DFT results

NiF3 (Pm-3m, No. 221); LDA+U (remark: doubtful); spin polarisation near the Fermi level: 87.63 %; largest spin moment on one atom: 1.310 μB